Task: estimate the PW91 result for rhombohedral ordered ZnS0.8Se0.2 (#160).
Answer: calculated Eg (direct) 1.597 eV